Calculated properties

With HSE06+SOC, we obtain for an InP₀.₇₅As₀.₂₅/InP₀.₃₁₂₅As₀.₆₈₇₅ heterostructure grown on InP(001) a barrier height for electrons going from InP0.75As0.25 to InP0.3125As0.6875 of -0.203 eV, a barrier height for holes going from InP0.75As0.25 to InP0.3125As0.6875 of -0.260 eV, a calculated Eg(InAs₀.₂₅P₀.₇₅) of 1.094 eV and a calculated Eg(InAs₀.₆₈₇₅P₀.₃₁₂₅) of 0.631 eV. Calculations on InAs0.875Sb0.125/In0.0625Ga0.9375Sb on InAs(110) with HSE06+SOC yield a barrier height for electrons going from InAs₀.₈₇₅Sb₀.₁₂₅ to In₀.₀₆₂₅Ga₀.₉₃₇₅Sb of 0.858 eV, a barrier height for holes going from InAs₀.₈₇₅Sb₀.₁₂₅ to In₀.₀₆₂₅Ga₀.₉₃₇₅Sb of -0.475 eV, a calculated Eg(InAs₀.₈₇₅Sb₀.₁₂₅) of 0.151 eV and a calculated Eg(In₀.₀₆₂₅Ga₀.₉₃₇₅Sb) of 0.534 eV. Calculations on an AlSb₀.₄₃₇₅As₀.₅₆₂₅/AlSb₀.₁₂₅As₀.₈₇₅ heterostructure grown on InP(001) with HSE06+SOC yield a barrier height for electrons going from AlSb0.4375As0.5625 to AlSb0.125As0.875 of -0.191 eV, a barrier height for holes going from AlSb0.4375As0.5625 to AlSb0.125As0.875 of 0.175 eV, a calculated Eg(AlAs₀.₅₆₂₅Sb₀.₄₃₇₅) of 1.553 eV and a calculated Eg(AlAs₀.₈₇₅Sb₀.₁₂₅) of 1.537 eV. With a dielectric-dependent hybrid+SOC, we obtain for a SrTi0.25Zr0.75O3/Pb0.5Ca0.5SnO3 heterostructure grown on SrTi0.25Zr0.75O3(001) (remark: this method failed a lab check: barrier for electrons) a barrier height for electrons going from SrTi0.25Zr0.75O3 to Pb0.5Ca0.5SnO3 of -0.512 eV.